Simulation summary

Formula & Space group & System & Method & Remark & Surface energy [J/m²] \\
\hline
Ag8PbMg16HgGa6S32(201) surface & P-42m, no. 111 & - & DFT-r2SCAN & - & 0.6 \\
ZrCu4Al(111) surface & F-43m, no. 216 & - & DFT-r2SCAN & - & 1.6 \\
SnGe25Si14(210) surface & P-4, no. 81 & - & DFT-r2SCAN & - & 1.3 \\
BaAuInS3(130) surface & Cmcm, no. 63 & - & r2SCAN+rVV10 & - & 0.4 \\
La3AgO6(110) surface & P2/m, no. 10 & - & DFT-r2SCAN & - & 0.8 \\
SrHf2(CN2)5(120) surface & Pmmm, no. 47 & - & DFT-r2SCAN & - & 0.4 \\
K2PbSnBr2Cl4(010) surface & P21/c, no. 14 & - & r2SCAN+rVV10 & - & 0.2 \\
LiMg3IrPtGa2(101) surface & P-4m2, no. 115 & - & r2SCAN+rVV10 & perhaps lowered by a distortion & 1.2 \\
La5Al3Ti3O18 & P-1 & (-211) surface & DFT-r2SCAN & - & 1.3 \\
Li7TlCo8C32O32(10-11) surface & R3m, no. 160 & treated as non-magnetic & DFT-r2SCAN & may be polar & 0.2 \\
CsSrRu2Rh2Ge2As2 & P-4m2 & (001) surface, another cut & DFT-r2SCAN & - & 0.5 \\
BeV2O4(011) surface & P21/c, no. 14 & - & r2SCAN+U & - & 1.7 \\
indium(I) chloride(001) surface & P4/nmm, no. 129 & - & r2SCAN+rVV10 & - & 0.2 \\
RbBa2Pt8 & Cm & (010) surface & DFT-r2SCAN & - & 1.1 \\
Ge3Mo2O9(100) surface & P-1, no. 2 & - & r2SCAN+U & - & 1.3 \\
CuBe2GaSe4 & I-4 & (102) surface & DFT-r2SCAN & - & 0.5 \\